Computed values

1. Sc2SnP (space group Cmcm): DFT-PBEsol lowest ω_opt(Γ) (< 0 if imaginary) 64.64 cm^-1
2. CuAl2SeTe3 (space group P1): DFT-PBEsol lowest ω_opt(Γ) (< 0 if imaginary) 57.01 cm^-1